α-cristobalite SiO2(101) with 4.9 single silanols per nm², O atom (in C6H20HfN3O3Zr; bonded to H, Zr and Hf) of the adsorbed product of the step Zr-O-H* + Hf(NMe2)4 → Zr-O-Hf(NMe2)3* + HNMe2 (earlier: ZrCl4 binds at O-H and loses Cl as HCl, then H2O replaces the grafted group's Cl with OH, releasing HCl (three times)), coverage 0.61 per nm²
functional: PBEsol ΔSCF on r²SCAN+rVV10 geometries
remark: its lab check passed, but had no case like this; the product may have lower forms
O 1s core-electron binding energy (CEBE) from the adsorbate-free substrate's vacuum level on a scale anchored to one measured line: 537.66 eV
O 1s BE shift from the substrate signal: -0.28 eV